DFT results

Pb2CdSe3 in P-3m1, No. 164, on the lattice of MgPb2Se3 by HSE06 (remark: without LO-TO splitting) -> top zone-centre optical mode 163 cm^-1